| Formula | Space group | Method | Mean electron mass [m_e] |
|---|---|---|---|
| Ac2NiRhO6 (actinium nickel rhodium oxide) | P2_1/c, no. 14 | r2SCAN+U | 15.00 |